Computed values

Q: What does hybrid DFT (HSE06) give for Mg3ZnO2S2 (C2)?
A: The mean distance from Zn to its 2 nearest neighbours is 2.030 Å and the mean distance from Mg to its 2 nearest neighbours is 1.994 Å.